Compound	Symmetry	System	Functional	Electron affinity [eV]
scandium(III) sulfide (10-10) surface	R-3c, #167	3.7 Å thick film	HISS	3.44